First-principles data

According to DFT (PBEsol), the band of the antisymmetric C-H stretch of CH3 bonded to Si (6 modes per cell) at the reacting site before the step O-SiMe3* + SiCl4 → O-SiCl3* + SiMe3Cl (earlier: SiMe3(NMe2) binds at O-H and loses NMe2 as HNMe2) on hydroxylated α-cristobalite SiO₂(101) (single silanols, 4.9 OH/nm²) (1.6 nm² per periodic cell) has a mean length of the stretching bonds of 1.104 Å.
At the r²SCAN molecular dynamics level, the recoil ejection of F from the surface of initially bare monoclinic HfO2(-111), then modified (added HF: 0.8 per nm²) (kick along the outward normal to the F atom, which has 2 F-Hf bonds to the surface and lies 0.81 Å below the highest atom, 1.31 nm² cell at 0 K) (remark: not checked against measurements; the fragment may still share charge with the slab where its flight was stopped; from the kinematics of one elastic head-on hit from behind, so not a sputtering threshold) shows a minimum He ion energy to give the threshold recoil of 14.6 eV, a minimum Ne ion energy to give the threshold recoil of 8.40 eV, a minimum Ar ion energy to give the threshold recoil of 9.61 eV, a minimum Kr ion energy to give the threshold recoil of 13.9 eV, a minimum Xe ion energy to give the threshold recoil of 19.0 eV and a minimum electron energy to give the threshold recoil of 68.1 keV.